DFT results

vdW-DF2 gives Pt2Pd3Li (P4/mmm, No. 123) a density of states within about 0.4 eV of the Fermi level of 1.371 states/eV per atom. HISS gives D022 NbAl3 a density of states within about 0.4 eV of the Fermi level of 0.109 states/eV per atom and a highest zone-centre vibration of the computed cell of 373.5 cm⁻¹.